compound, case, theory, remark, result
the aqueous cleavage of the Ge-Ge bond of GeH(OH)2-GeH3 (a cluster model of germanium) by F⁻, "3 further explicit waters, etchant at 1 mol/L, associative path", ωB97M-V/SMD//B3LYP-D4, this method missed its lab check, "ΔG(separated reactants → reactant complex) at 25 °C 28.3 kJ/mol; relative Gibbs energy of intermediate 1 (adduct, 25 °C, separated reactants = 0) 43.5 kJ/mol; Gibbs free energy ΔG at 25 °C of the second transition state, in which the Ge–Ge bond breaks, referenced to infinitely separated reactants 109.6 kJ/mol; G(INT2) − G(separated reactants) at 25 °C (bond broken, new group on the center) 106.7 kJ/mol; ΔG(TS3, Ge–O formation) vs. separated reactants at 25 °C 112.9 kJ/mol; relative free energy ΔG of the bond-cleaved intermediate Int3 bearing a new group on the centre at 25 °C (separated reactants taken as zero) 105.2 kJ/mol"
hydrolytic Si–O bond scission by water alone in aqueous Si(OH)3-OTi(OH)3 (a molecular model of titanium silicate), "model with 3 extra explicit waters, reacting associatively in pure water", ωB97M-V/SMD//B3LYP-D4, "this method missed its lab check; includes the metal's uptake of water; the metal may hold too few waters; forms with a further bridge, which can be much lower, were left out", "ΔG(separated reactants → reactant complex) at 25 °C 2.5 kJ/mol; ΔG_IM relative to the sum of the isolated reactants (adduct intermediate, T = 25 °C) 67.7 kJ/mol; relative Gibbs energy of the post-reaction complex (25 °C, separated reactants as zero) 22.3 kJ/mol"
hydrolytic splitting of the silicon–oxygen bond of Si(CH3)3-OSi(CH3)3 with water as solvent, "in neat water with 3 additional explicit waters, direct route without adduct formation", ωB97M-V/SMD//B3LYP-D4, this method missed its lab check, "ΔG(separated reactants → reactant complex) at 25 °C 21.0 kJ/mol; ΔG_TS vs. isolated reactants (Si–O formation + Si–O scission + 4 H transfers, T = 25 °C) 162.8 kJ/mol; relative Gibbs energy of the post-reaction complex (25 °C, separated reactants as zero) 30.0 kJ/mol"
Si–O bond cleavage in Si(OH)2F-OSi(OH)3 (a cluster model of SiO2) by OH⁻ in aqueous solution, "3 extra explicit H2O, [etchant] = 1 M, associative pathway", ωB97M-V/C-PCM//B3LYP-D4, this method missed its lab check, "ΔG(separated reactants → reactant complex) at 25 °C -43.3 kJ/mol; first transition-state free energy with respect to infinitely separated reactants (silicon–oxygen bond formation and hydrogen transfer, 25 °C) -12.6 kJ/mol; ΔG_IM relative to the sum of the isolated reactants (adduct intermediate, T = 25 °C) -49.9 kJ/mol; ΔG_TS2 relative to the free reactants (Si-O breaking, T = 25 °C) -5.6 kJ/mol; relative Gibbs energy of the post-reaction complex (25 °C, separated reactants as zero) -26.8 kJ/mol"
"reaction GeH2(SiH3)-SiH3 + HF + CH3COOH (aq, Ge-Si cleavage, SiGe cluster model)", "extra explicit H2O: 3, etchant: 1 mol/L, preassociated, pathway: direct, no adduct", PBE0-D3(BJ)/SMD//B3LYP-D4, this method missed its lab check, "ΔG(separated reactants → reactant complex) at 25 °C 26.8 kJ/mol; free energy of activation for Ge–F bond formation with Ge–Si bond cleavage and 4 hydrogen transfers at 25 °C, measured from the isolated reactants 167.2 kJ/mol; relative Gibbs energy of the post-reaction complex (25 °C, separated reactants as zero) 38.9 kJ/mol"
breaking of the silicon–silicon bond in SiH2(OH)-Si(SiH3)(GeH3)2 (a molecular model of SiGe) by the F⁻ ion in water, "3 extra explicit H2O, [etchant] = 1 M, associative pathway", LC-ωPBE-D3(BJ)/SMD//B3LYP-D4, this method missed its lab check, "ΔG(separated reactants → reactant complex) at 25 °C 25.9 kJ/mol; ΔG of TS1 for Si-F bond formation at 25 °C with respect to the separate reactants 54.7 kJ/mol; relative Gibbs energy of intermediate 1 (adduct, 25 °C, separated reactants = 0) 38.2 kJ/mol; Gibbs free energy ΔG at 25 °C of the second transition state, in which the Si–Si bond breaks, referenced to infinitely separated reactants 72.8 kJ/mol; G(INT2) − G(separated reactants) at 25 °C (bond broken, new group on the center) 48.0 kJ/mol; free energy of the third activated complex (H transfer) relative to the sum of the individual reactant free energies at 25 °C 47.8 kJ/mol"
"Si–O scission in SiO2 by NH2OH(aq) (attacking atom: O, cluster model: SiF3-OSi(OH)3)", "3 extra explicit H2O, [etchant] = 1 M, associative pathway", ωB97M-V/SMD//B3LYP-D4, this method missed its lab check, "ΔG(separated reactants → reactant complex) at 25 °C 11.8 kJ/mol; first transition-state free energy with respect to infinitely separated reactants (silicon–oxygen bond formation and hydrogen transfer, 25 °C) 18.3 kJ/mol; relative Gibbs energy of intermediate 1 (adduct, 25 °C, separated reactants = 0) -23.0 kJ/mol; Gibbs energy of the Si–O bond-forming transition state (TS2) at 25 °C measured from the reactants at infinite separation -0.3 kJ/mol; second-intermediate free energy referenced to the free reactants (adduct, 25 °C) -18.5 kJ/mol; ΔG‡(TS3) relative to separated reactants (Si–O scission + 2 H transfers, 25 °C) 19.4 kJ/mol"
the aqueous oxidation of the Ge-Si bond of Ge(OSiH3)2(SiH3)-SiH3 (a cluster model of SiGe under its native oxide) by peracetic acid, "3 further explicit waters, etchant at 1 mol/L, multistep oxidation", ωB97M-V/SMD//B3LYP-D4, this method missed its lab check, "ΔG(separated reactants → reactant complex) at 25 °C 19.9 kJ/mol; G(TS1) − ΣG(isolated reactants) at 25 °C (Ge–O bond formation and 3 H transfers) 67.2 kJ/mol; relative Gibbs energy of intermediate 1 (adduct, 25 °C, separated reactants = 0) 60.4 kJ/mol; Gibbs energy of the second transition state relative to the separated reactants (Si-O forms and Ge-O breaks, 25 °C) 82.0 kJ/mol; Gibbs energy of the second intermediate relative to the separated reactants (with the bond whole, 25 °C) 68.5 kJ/mol; Gibbs energy of the third transition state relative to the separated reactants (Ge-O forms, Ge-Si breaks, O-O breaks and H transfer, 25 °C) 79.1 kJ/mol"
the aqueous cleavage of the Si-H bond of SiH(GeH3)2-H (a cluster model of SiGe) by HF2⁻, "3 further explicit waters, etchant at 1 mol/L, associative path", PBE0-D3(BJ)/SMD//B3LYP-D4, this method missed its lab check, "ΔG(separated reactants → reactant complex) at 25 °C 30.9 kJ/mol; ΔG of TS1 for Si-F bond formation at 25 °C with respect to the separate reactants 63.9 kJ/mol; ΔG_IM relative to the sum of the isolated reactants (adduct intermediate, T = 25 °C) 60.9 kJ/mol; ΔG‡ of TS2 (Si–H scission with H transfer, 25 °C) measured from the separated reactants 80.0 kJ/mol; relative Gibbs energy of the post-reaction complex (25 °C, separated reactants as zero) -23.9 kJ/mol"
the aqueous cleavage of the Hf-O bond of Hf(OH)3-OHf(OH)3 (a cluster model of HfO2) by two HF, "3 further explicit waters, etchant at 1 mol/L, its parts already together, a path on which the metal first binds the new group", ωB97M-V/SMD//B3LYP-D4, "this method missed its lab check; includes the metal's uptake of water; the metal may hold too few waters; forms with a further bridge, which can be much lower, were left out", "ΔG(separated reactants → reactant complex) at 25 °C -101.1 kJ/mol; first transition-state free energy with respect to infinitely separated reactants (hafnium–fluorine bond formation and hydrogen transfer, 25 °C) -96.3 kJ/mol; Gibbs free energy of the first intermediate (bond intact, new non-water ligand on the metal) relative to the separated reactants at 25 °C -169.7 kJ/mol; ΔG‡ of TS2 measured from the separated reactants at 25 °C (Hf–F formation with 2 H transfers) -119.9 kJ/mol; second-intermediate free energy referenced to the free reactants (bond not yet broken, entering group other than water bonded to the metal, 25 °C) -213.9 kJ/mol; relative free energy of TS3 (2 H transfers, 25 °C, isolated reactants = 0) -152.7 kJ/mol"
the aqueous cleavage of the Si-O bond of SiH(OH)2-OSiH3 (a cluster model of hydrogen silsesquioxane) by H3PO4, "3 further explicit waters, etchant at 1 mol/L, associative path", PBE0-D3(BJ)/SMD//B3LYP-D4, this method missed its lab check, "ΔG(separated reactants → reactant complex) at 25 °C 11.4 kJ/mol; ΔG of TS1 for Si-O bond formation at 25 °C with respect to the separate reactants 52.0 kJ/mol; relative Gibbs energy of intermediate 1 (adduct, 25 °C, separated reactants = 0) 42.6 kJ/mol; G(TS2) − G(separated reactants) for H transfer at 25 °C 62.0 kJ/mol; second-intermediate free energy referenced to the free reactants (adduct, 25 °C) 64.1 kJ/mol; ΔG‡ for Si-O bond cleavage via TS3 measured from the separated reactants at 25 °C 67.2 kJ/mol"
"Si-O bond breaking by H2O, with assistance from H3PO4, in the water-solvated Si(OSiH3)(OH)2-OSiH3 cluster model of SiO2", "3 extra explicit H2O, [etchant] = 1 M, associative pathway", r²SCAN-D4/SMD//B3LYP-D4, this method missed its lab check, "ΔG(separated reactants → reactant complex) at 25 °C 15.5 kJ/mol; first transition-state free energy with respect to infinitely separated reactants (silicon–oxygen bond formation and hydrogen transfer, 25 °C) 59.5 kJ/mol; relative Gibbs energy of intermediate 1 (adduct, 25 °C, separated reactants = 0) 52.5 kJ/mol; second-intermediate free energy referenced to the free reactants (adduct, 25 °C) 72.4 kJ/mol; relative Gibbs energy of the post-reaction complex (25 °C, separated reactants as zero) 27.7 kJ/mol"
aqueous cleavage of the Ge-O bond of Ge(OH)3-OSiH3 (a cluster model of SiGe's oxide) by two HF, "associative reaction path, 1 M etchant as a preformed complex, 3 added explicit waters", r²SCAN-D4/SMD//B3LYP-D4, this method missed its lab check, "ΔG(separated reactants → reactant complex) at 25 °C 21.3 kJ/mol; first transition-state free energy with respect to infinitely separated reactants (germanium–fluorine bond formation and hydrogen transfer, 25 °C) 28.7 kJ/mol; relative Gibbs energy of intermediate 1 (adduct, 25 °C, separated reactants = 0) 7.8 kJ/mol; ΔG‡ of TS2 (2 H transfers) measured from the separated reactants at 25 °C 9.1 kJ/mol; second-intermediate free energy referenced to the free reactants (adduct, 25 °C) -2.2 kJ/mol; free energy of the third transition state (Ge–F bond forming, hydrogen transfer) with respect to the isolated reactants at 25 °C 32.9 kJ/mol"
the aqueous cleavage of the Si-N bond of Si(OH)3-NH2 (a cluster model of silicon nitride) by acid hydrolysis with H3O⁺, "6 further explicit waters, etchant at 1 mol/L, associative path", ωB97M-V/SMD//B3LYP-D4, this method missed its lab check, "ΔG(separated reactants → reactant complex) at 25 °C -15.0 kJ/mol; ΔG of TS1 for Si-O bond formation at 25 °C with respect to the separate reactants 2.4 kJ/mol; relative Gibbs energy of intermediate 1 (adduct, 25 °C, separated reactants = 0) -18.2 kJ/mol; second-intermediate free energy referenced to the free reactants (adduct, 25 °C) -9.7 kJ/mol; ΔG‡ for Si-N bond cleavage via TS3 measured from the separated reactants at 25 °C 6.5 kJ/mol; relative Gibbs energy of the post-reaction complex (25 °C, separated reactants as zero) -80.3 kJ/mol"
Si–Si cleavage step in silicon wet etching by aqueous HF with H3O⁺ (cluster model Si(OH)3-SiH3), "associative reaction path, 1 M etchant as a preformed complex, 3 added explicit waters", r²SCAN-D4/SMD//B3LYP-D4, this method missed its lab check, "ΔG(separated reactants → reactant complex) at 25 °C 20.4 kJ/mol; first transition-state free energy with respect to infinitely separated reactants (silicon–fluorine bond formation and hydrogen transfer, 25 °C) 56.1 kJ/mol; ΔG_IM relative to the sum of the isolated reactants (adduct intermediate, T = 25 °C) 49.9 kJ/mol; free energy of the second transition state (Si–Si bond breaking, 2 hydrogen transfers) with respect to the isolated reactants at 25 °C 98.8 kJ/mol; relative Gibbs energy of the post-reaction complex (25 °C, separated reactants as zero) -103.2 kJ/mol"
water-induced Si-C bond scission in the Si(OH)3-CH2SiH3 cluster model of SiC or SiCO in aqueous solution, "no further explicit waters, etchant at 1 mol/L, direct path with no adduct", DLPNO-CCSD(T)/CBS//B3LYP-D4 plus ωB97M-V/SMD solvation, this method missed its lab check, "ΔG(separated reactants → reactant complex) at 25 °C 9.7 kJ/mol; Gibbs energy of the transition state relative to the separated reactants (Si-O forms, Si-C breaks and H transfer, 25 °C) 214.3 kJ/mol; relative Gibbs energy of the post-reaction complex (25 °C, separated reactants as zero) -65.9 kJ/mol"